Computed values

- TiHf2SiC4(11-20) slab (No. 156), film thickness 8.5 Å: DFT-HSE06 ionization potential 3.9 eV
- Mg2CdSe2Te (Cmc21), (100) surface, 13.0 Å film: HSEsol ionization potential 6.4 eV
- Al5ScN6(10-10) slab (No. 157), film thickness 9.6 Å: r²SCAN+D3(BJ) ionization potential 6.1 eV
- Zn5MgO6(100) slab (No. 12), film thickness 19.1 Å: DFT-PBEsol ionization potential 5.1 eV